DFT results

Compound	Symmetry	System	Functional	Remark	Result	observed
CrFeCoSi(110)	F4̄3m	4.0 Å film	revPBE	doubtful: it includes the strain energy of another functional's geometry	E_surf 2.21 J m⁻²	-
B6N3As2P	P31m	-	DFT (PBE)	-	volume 9.5 Å³ per atom	-
ordered Sc₀.₇₅Ga₀.₂₅N(100)	I4/mmm	11.2 Å film	DFT (PBE)	-	E_surf 1.00 J m⁻²	-
V2MoO8	Cm	sheet, 1 layer	rVV10	-	cleaving energy 0.46 J m⁻²	-
BaSr₂CdFe₂O₆	Cm	-	SevenNet-l3i5 (machine-learned potential)	-	bulk modulus 81 GPa	-
B3 ZnO(110)	-	8.0 Å film	DFT-LDA	-	E_surf 1.24 J m⁻²	-
W3Ag	P2/m	neutral Ag vacancy, 24-atom cell	DFT (PBE)	-	near-Fermi-level density of states (DOS, window half-width ≈ 0.4 eV) 0.694 states/eV per atom	-
C14 Laves phase NbFe₂	P6₃/mmc	-	DFT (PBEsol)	doubtful	lattice parameter a 4.716 Å; lattice parameter c 7.755 Å; mass density 9.098 g/cm³; mean nearest-neighbour distance 2.466 Å; closest atom–atom distance 2.299 Å	a = 4.82, c = 7.87 Å (Laves, phase within Nd-Fe-B magnet alloy)
rock-salt AgCl	Fm-3m	-	DFT (PBEsol)	-	lattice parameter a 5.445 Å; mass density 5.896 g/cm³; mean nearest-neighbour distance 2.723 Å; average distance d_avg from Ag to the 6 nearest atoms 2.723 Å	a = 5.55 Å (298 K), density 5.56 g/cm³ (single crystal, 293 K)
Ni3Sn2Sb2	C2/m	(001) surface, 15.1 Å film	DFT (PBEsol)	doubtful: it includes the strain energy of another functional's geometry	E_surf 0.85 J m⁻²	-
fcc Ag	-	neutral oxygen at an interstitial site (Oᵢ), 27-atom cell, from the pure elements	WC	doubtful: it includes the strain energy of another functional's geometry	defect formation enthalpy ΔH_f 0.22 eV	-
A15 Ta₃Sb	-	-	r2SCAN meta-GGA	-	near-Fermi-level density of states (DOS, window half-width ≈ 0.4 eV) 0.412 states/eV per atom	-